DFT results

Task: estimate the DFT-PBEsol result for lithium indium telluride (LiInTe2) (P-3m1, #164) (remark: doubtful: the gap is so narrow that the bands may be crossed or inverted).
Answer: calculated direct gap E_g,dir 0.888 eV
Experiment gives LiInTe2 (tetragonal, I-42d) a band gap of 1.5 eV (direct).

Q: What does DFT-HSE06 give for La3Ga (I4/mmm)?
A: The electronic DOS in a window of about ±0.2 eV centered on the Fermi energy is 1.084 states/eV per atom and the average Fermi velocity is 4.262 10⁵ m/s.

Q: What does DFT-PBEsol give for ScCu4Al (F-43m, #216)?
A: The wavenumber of the lowest-lying optical phonon at the Brillouin zone centre (negative if imaginary) is 91.02 cm^-1.

Q: What does DFT (LDA) give for CsRbGeF4Br2 (I-4m2, #119)?
A: The m_e* is 0.55 mₑ.